* hafnium oxide (HfO2), (100)-cut slab, about 9 Å thick: HSE06 E_vac − E_VBM 6.0 eV
* β-silicon nitride, (0001) facet, 4.4 Å film: PBE E_vac − E_VBM 5.8 eV
* zinc selenide (ZnSe), (110)-cut slab, about 10 Å thick, with O for the outermost Se: revPBE E_vac − E_VBM 5.0 eV
* 2H-zinc sulfide, (11-20) facet, 3.8 Å film: HSE06@PBE E_vac − E_VBM 7.2 eV; vs experiment: ZnS (phase not stated): ionisation energy = 7.6 eV
* BiSbTe3 [R3m, no. 160], two-dimensional crystal, 1 layer: PBE+rVV10L E_vac − E_VBM 5.1 eV
* delafossite copper indium oxide, (11-20) facet, 5.0 Å film: HSE06+D3(BJ) E_vac − E_VBM 5.2 eV
* ZrTiO4 [Pc], (010) surface, 14.8 Å film: LDA E_vac − E_VBM 7.5 eV
* AlCl3, Si substituting for Al in a sheet, 1 in 8: WC E_vac − E_VBM 5.5 eV
* lanthanum yttrium oxide (LaYO3) [P3m1, no. 156], (11-20) facet, 7.6 Å film: LDA E_vac − E_VBM 4.5 eV
* KNa2Cl3 (potassium sodium chloride) [Immm, no. 71], (010) facet, 14.8 Å film: HSE06 E_vac − E_VBM 7.4 eV
* M'-yttrium tantalate [P2/c, no. 13], (010) facet, 5.5 Å film: PBEsol E_vac − E_VBM 7.7 eV
* GeSiO4 [P-421m], (001) surface, 5.6 Å film: PBE+D3 E_vac − E_VBM 7.9 eV
* InAl2N3 (indium aluminum nitride) [Cmc21, no. 36], (110) facet, 4.9 Å film: PBE E_vac − E_VBM 5.0 eV
* cinnabar-type mercury selenide [P3121, no. 152], (10-10) facet, 9.8 Å film: r²SCAN E_vac − E_VBM 6.1 eV; vs experiment: HgSe (F-43m): ionisation energy = 5.8 eV (photoelectric threshold)
* scandium aluminate (ScAlO3) [R3c, no. 161], (11-20) facet, 7.6 Å film: PBE E_vac − E_VBM 6.5 eV
* gallium arsenide (GaAs), (110) facet, 6.1 Å film: LDA E_vac − E_VBM 5.1 eV; vs experiment: ionisation energy = 5.56 eV (single crystal, (110) face, cleaved surface, photoelectric yield)